diamond cubic silicon (Fd-3m), N(Si)–Au(Si) complex, charge +1, spin 1/2, about C1 symmetry, nucleus: Si with 4 Si at 2.35 to 2.36 Å, 7.84 Å from the atom with the most spin | PBEsol on HSE06 geometries | net spin within the atom's Voronoi cell: 0.029 electrons
4H-silicon carbide, N(i)–N(i) complex, 4H polytype, charge +1, spin 1/2, about C1 symmetry, nucleus: Si with 4 C at 1.85 to 1.90 Å, 2.77 Å from the atom with the most spin | DFT-HSE06 (remark: this charge is never the stable one) | net spin within the atom's Voronoi cell: 0.064 electrons | PAW-sphere s spin population of the atom: 0.011 electrons | p-projected spin magnetization within the atom's PAW sphere: 0.040 electrons | d-projected spin magnetization within the atom's PAW sphere: 0.008 electrons